Calculated properties

According to rev-vdW-DF2//r2SCAN+rVV10, the etch step (*Si)3SiCl + Cl2(g) → (*Si)2SiCl2 + *SiCl (Cl2 breaking the Si-Si back bond) on (111) surface of silicon with one H atop every top-layer Si atom (A = 1.15 nm² per surface cell) (remark: r2SCAN+rVV10 missed its lab check on barriers; a lower path may exist) has an activation barrier (from the adsorbed state) of 0.89 eV, a transition-state energy (relative to the separated reactants) of 0.64 eV and an overall barrier (largest rise from any state to a later one) of 0.89 eV.